Si–O bond cleavage by HF in the low-k organosilicate cluster model Si(CH3)3-OH in aqueous solution, 3 further explicit waters, etchant at 1 mol/L, direct path with no adduct by LC-ωPBE-D3(BJ)/SMD//B3LYP-D4 (remark: this method missed its lab check) -> effective activation Gibbs energy at 25 °C (maximum rise above the lowest preceding minimum, reactants included) 95.2 kJ/mol, log10 of the Eyring rate constant per bond (s⁻¹) at 25 °C and 1 M etchant -3.9
formation of the SiF(OH)2⁺/F⁻ ion pair in electron collisions with free SiF2(OH)2 molecules by CCSD(T)//ωB97X-D3(BJ) (remark: not checked against measurements) -> thermodynamic energy threshold E_thr at 0 K 11.18 eV
a-Ga-Zn-O (cation ratio Ga:Zn = 2:1), O atom (bonded to 2 Ga and 1 Zn at 1.84 to 2.02 Å), defect-free, quenched sample 1 by r²SCAN (remark: such values missed their lab check; a learned potential made the glass) -> ¹⁷O quadrupolar coupling constant C_Q 5.05 MHz, quadrupole asymmetry parameter η 0.12
OH-functionalized Si(100)-(2×1) with one OH/H pair on each dimer, identically oriented throughout the row, reaction O-H* + SiH3(NiPr2) → O-SiH3* + HNiPr2 (first ligand exchange), 1.18 nm² cell by r2SCAN+rVV10 (remark: this method missed its lab check on barriers) -> E_act (adsorbed reactants → TS) 0.39 eV, transition-state energy relative to the separated reactants -0.35 eV, activation barrier for the reverse reaction, starting from the adsorbed products 0.78 eV, overall barrier for reaction and desorption, taken as the largest uphill energy difference from any earlier to any later state 0.39 eV
graphite(0001) surface, one impact of a neutral 30 eV Ar atom, incident along the normal, aimed at a point 0.1 Å from the middle of the widest gap between the top atoms, on a line that passes 1.32 Å from C at the top and 1.36 Å from C at the top, slab at 0 K by PBEsol molecular dynamics (remark: not checked against measurements; one trajectory, not a mean) -> number of substrate bonds left broken 0.00
dissociation of adsorbed SiClI into adsorbed SiI and an adsorbed Cl atom on Ni-terminated δ-Ni2Si(100) (axes b < a < c) by harmonic transition-state theory on rev-vdW-DF2 (remark: this method missed its lab check on barriers; an adsorbate has partly split) -> log₁₀ of the forward rate constant k_f (s⁻¹) at 200 °C 4.8, log₁₀ of the forward rate constant k_f (s⁻¹) at 300 °C 6.1, log₁₀ of the forward rate constant k_f (s⁻¹) at 400 °C 7.0
Al* + TiI4* → AlI* + TiI3* on Al-terminated Al3Ti(110) by harmonic transition-state theory on rev-vdW-DF2 (remark: this method missed its lab check on barriers) -> log10 of the forward rate constant in site⁻¹ s⁻¹ at 200 °C and unit coverages 9.8, log10 of the forward rate constant in site⁻¹ s⁻¹ at 300 °C and unit coverages 10.3, log10 of the forward rate constant in site⁻¹ s⁻¹ at 400 °C and unit coverages 10.7, log10 of the site-normalized backward rate constant in s⁻¹ at unit coverages, 300 °C 7.7
the first intermediate in the aqueous cleavage of the Si-N bond of Si(NH2)2-NH in the ring Si(NH2)2NH(SiH2NH) (a cluster model of silicon nitride) by acid hydrolysis with H3O⁺, 3 further explicit waters, etchant at 1 mol/L, associative path; at this point: adduct by ωB97M-V/SMD//B3LYP-D4 -> Wiberg bond index (WBI) for the Si-N bond to the departing group 0.61, IAO charge on the central Si atom 1.72 e, leaving N atom charge (IAO) -1.18 e, Si–O Wiberg index for the newly created bond 0.52
W (110), bare, full inhibitor layer of pyrrole (bound by pyrrole → C4H4N* + ½ H2), 1.48 nm² cell, 4.7 molecules per nm² by r2SCAN+rVV10 (remark: this method missed its lab check on layers' densities and losses; the full layer is unfavourable at 200 °C and 100 Pa) -> average energy change of the reaction per molecule -1.37 eV, ΔE for re-adding the most weakly bound molecule to the layer -0.40 eV
HF on the mixed cobalt/silicon-terminated CoSi (100) surface by RPBE//rev-vdW-DF2 (remark: the same calculation in rev-vdW-DF2 missed its lab check) -> adsorbate binding energy (negative = attractive) -0.03 eV
Cu on W's site in amorphous W50Si20N30, mean over sites by PBEsol on r2SCAN geometries (remark: not checked against measurements; a learned potential made the glass; the glass settled further at some sites) -> E_sub (vs. bulk Cu and bulk W) 1.13 eV
antiperovskite Ca3TlN, r2SCAN structure by HSE -> ρ₀λ product (constant mean free path approximation) 17.0 ×10⁻¹⁶ Ω m²
single Cu adatom at an A-type step on Cu(111) with Si in every other edge site by transition-state theory on PBEsol with r2SCAN+rVV10's prefactor (remark: the same calculation in r2SCAN+rVV10 missed its lab check on barriers; the added element's arrangement is assumed) -> terrace diffusion hop rate per path at 25 °C 5.7e+10 s⁻¹
dissociative electron capture by gaseous Fe(PF3)3 to form the Fe(PF3)2⁻ anion and neutral PF3 by r2SCAN-D4//ωB97X-D3(BJ) (remark: not checked against measurements) -> thermodynamic energy threshold E_thr at 0 K 0.08 eV
amorphous In-Ga-Zn oxide (In:Ga:Zn = 5:1:6), In atom (with a share of the trapped electrons; neighbours O at 2.08, 2.12 and 2.17 Å; nearest metal Zn at 2.58 Å; 1.5 Å from the defect) at an O vacancy (charge 0; the missing O was bonded to 1 In and 3 Zn; nearest metals In at 1.5 Å, Zn at 1.8 Å, Zn at 1.9 Å, Zn at 2.6 Å and Zn at 3.0 Å) by r2SCAN ΔSCF (remark: not checked against measurements; a learned potential made the glass) -> XPS chemical shift ΔE_b of the In 3d level relative to its mean in the defect-free film -0.26 eV
alpha-Al2O3 (R-3c), S on O's site, neutral by GGA-PBEsol -> smallest eigenvalue of the on-site force-constant matrix of S 11.8 eV/Å², on-site IFC of S (intermediate axis) 27.8 eV/Å², maximum principal value of the onsite force-constant tensor Φ_ii of the sulfur atom 38.3 eV/Å²